Simulation summary

Within r2SCAN+rVV10 shifted to the HSE06 gap, C8H8N6NiS2 (space group P21/c) is found to have a direct absorption edge (α = 1 μm⁻¹) of 4.22 eV, a calculated blueshift of the absorption onset from the bandgap of 0.25 eV, a direct absorption edge (α = 10 μm⁻¹) of 4.34 eV, an α at 589 nm (direct transitions only) of 0.00 per μm and an ideal solar cell efficiency for a 0.5 μm thick absorber with direct absorption only of 0.0 %.